DFT results

Rb2Hg3Te2 (C2/m) | r2SCAN+rVV10 | calculated direct gap Eg^dir: 0.45 eV | calculated band gap including spin-orbit coupling: 0.28 eV
MnTa2O6 (Pbcn) | HSE | calculated direct gap Eg^dir: 4.14 eV | calculated band gap including spin-orbit coupling: 4.11 eV
Ag₂TeS₃ (Cmc2₁) | HSE | calculated direct gap Eg^dir: 2.54 eV | calculated band gap including spin-orbit coupling: 2.21 eV | calculated spin-orbit-corrected direct band-gap energy: 2.45 eV
CaIn₂F₈ (C2/m) | GW (G0W0@r2SCAN) | calculated direct gap Eg^dir: 9.03 eV | QP renormalization factor Z_VBM: 0.79 | quasiparticle renormalization factor Z at the CBM: 0.88 | calculated band gap including spin-orbit coupling: 9.02 eV | calculated spin-orbit-corrected direct band-gap energy: 9.02 eV
RuBr₃Cl (Cmcm) | r2SCAN+rVV10 | calculated direct gap Eg^dir: 0.88 eV
BiInSn₂Se₅ (Cmc2₁) | HSE | calculated direct gap Eg^dir: 1.52 eV | calculated band gap including spin-orbit coupling: 1.05 eV | calculated spin-orbit-corrected direct band-gap energy: 1.15 eV
Pb₈MnFe₂F₂₄ (P2₁/c) | r2SCAN+U | calculated direct gap Eg^dir: 1.78 eV | calculated band gap including spin-orbit coupling: 1.76 eV
Ag₂PdCl₆ (Pnnm) | HSE | calculated direct gap Eg^dir: 1.43 eV | calculated band gap including spin-orbit coupling: 1.38 eV